Calculated properties

With rev-vdW-DF2, we obtain for HoSeF in Pnma a formation energy per atom of -3.0 eV per atom.
As measured, W18O49 (P2/m) has a formation enthalpy of -13800 kJ/mol (monoclinic). Calculations on monoclinic purple tungsten oxide with r²SCAN+U yield a formation energy per atom of -2.2 eV per atom.
With r2SCAN, we obtain for LiHgPO4 in P-421m a formation energy per atom of -1.9 eV per atom.
Calculations on LaZrSbO6 in Pna21 with r²SCANh yield a formation energy per atom of -3.0 eV per atom.
Calculations on Hg2ZnS3 in Imm2 with r²SCAN+rVV10 yield a formation energy per atom of -0.4 eV per atom.
Calculations on Sc2Zr3Ge4 in Pnma with r2SCAN yield a formation energy per atom of -0.9 eV per atom.
Calculations on MgCdZn2O4 in I-42m with HSE06 yield a formation energy per atom of -1.7 eV per atom.
With HSE06, we obtain for gallium antimonate in Cmmm a formation energy per atom of -1.6 eV per atom.